monoclinic HfO2 (P21/c), Ti on Hf's site next to Zr on Hf's site, charge +1, spin 1/2, about C1 symmetry, nucleus: Hf with 7 O at 2.03 to 2.27 Å, 2.27 Å from the atom with the most spin
functional: HSE06
net unpaired spin inside the atomic Voronoi polyhedron: -0.010 electrons
N<sub>p</sub>↑ − N<sub>p</sub>↓ in the atom's PAW sphere: -0.001 electrons
d-orbital spin population in the atom's PAW sphere: -0.010 electrons